compound & system & functional & remark & molybdenum 3d5/2 electron binding energy below the Fermi level after calibration against a single experimental peak [eV] & Mo 3d5/2 binding energy shift relative to the substrate peak [eV] \\
\hline
clean Mo(110) & surface Mo atom (bonded to 10 Mo, and to 2 C of the adsorbate; 0.1 Å above the adsorbate-free surface's top heavy atom; one of 2 alike) beside intact adsorbed benzene, θ = 0.89 nm⁻² & RPBE ΔSCF on r2SCAN+rVV10 geometries & its lab check passed, but had no case like this & 227.75 & -0.14 \\